We ran r2SCAN+rVV10 on the reaction IiPr → C9H15N2* + H* (by C-H scission; IiPr = 1,3-diisopropylimidazol-2-ylidene) on bare Cu(111) (1.48 nm² cell) and found that its d_TS(C–H) of the bond cleaved in the reaction is 1.69 Å, its lower bound for the imaginary normal-mode frequency of the first-order saddle point is 915 cm-1 and its ZPE correction to E_TS (reference: separated reactants) is -0.20 eV.

When the reaction Hthd → C11H19O2* + H* (by C-H scission; Hthd = 2,2,6,6-tetramethyl-3,5-heptanedione (enol)) on bare ruthenium(0001) (1.57 nm² of surface per supercell) is calculated with r2SCAN+rVV10, the d_TS(C–H) of the bond cleaved in the reaction is 1.57 Å, the lower bound for the imaginary normal-mode frequency of the first-order saddle point is 887 cm-1 and the ZPE correction to E_TS (reference: separated reactants) is -0.30 eV.

When the reaction Hf(MeCp)2Me2 → HfC13H15* + H* + H* + CH3* (in which further bonds part too; Hf(MeCp)2Me2 = dimethylbis(methylcyclopentadienyl)hafnium) on bare tungsten(110) (1.13 nm² of surface per supercell) is calculated with r2SCAN+rVV10 (remark: crowded by its periodic images; other bonds change too), the d_TS(C–H) of the bond cleaved in the reaction is 1.50 Å, the lower bound for the imaginary normal-mode frequency of the first-order saddle point is 1002 cm-1 and the ZPE correction to E_TS (reference: separated reactants) is -0.38 eV.

When the reaction AlHMe2 → C2H6Al* + H* (by C-H scission, on the surface's metal atoms; AlHMe2 = hydridodimethylaluminium) on bare TiN(100) (1.16 nm² cell) is calculated with r2SCAN+rVV10, the d_TS(C–H) of the bond cleaved in the reaction is 1.79 Å, the lower bound for the imaginary normal-mode frequency of the first-order saddle point is 839 cm-1 and the ZPE correction to E_TS (reference: separated reactants) is -0.05 eV.

When the reaction AlMe3 → C3H8Al* + H* (by C-H scission; AlMe3 = trimethylaluminium) on bare molybdenum(110) (1.12 nm² of surface per supercell) is calculated with r2SCAN+rVV10, the d_TS(C–H) of the bond cleaved in the reaction is 1.68 Å and the lower bound for the imaginary normal-mode frequency of the first-order saddle point is 806 cm-1.